We ran DFT-HSE06 on the Cuᵢ–Zr(Hf) complex in monoclinic hafnium oxide (space group P2₁/c, No. 14) (charge +2, spin 1/2, about C1 symmetry, nucleus: Cu with 4 O at 1.90 to 1.91 Å and 2 Hf at 2.55 Å, part of the defect and with the most spin) (remark: transition-metal guests' couplings missed their lab check; much of the isotropic part may be the PAW potential's error; the orbital term is left out, and may be large) and found that its principal ⁶³Cu hyperfine value (smallest in size) is -117 MHz, its principal ⁶³Cu hyperfine value (middle in size) is -118 MHz, its principal ⁶³Cu hyperfine value (largest in size) is -891 MHz and its core-polarization part of the isotropic ⁶³Cu hyperfine coupling is -192 MHz.